First-principles data

| Compound | System | Method | Remark | C11 (2D, monolayer) [N/m] | C12 (2D, monolayer) [N/m] |
|---|---|---|---|---|---|
| a parallel bilayer of GaSe-type AlS sliding from AbbA BccB to AbbA CaaC stacking | sites lettered from the bottom, anions in capitals | r2SCAN+rVV10 | not checked against measurements | 95.1 | 24.0 |
| parallel bilayer of GaSe-type AlTe sliding from AbbA BccB to AbbA CaaC stacking | atomic planes listed from the bottom, A/B/C for anions and a/b/c for cations | DFT (LDA) | not checked against measurements | 62.0 | 15.0 |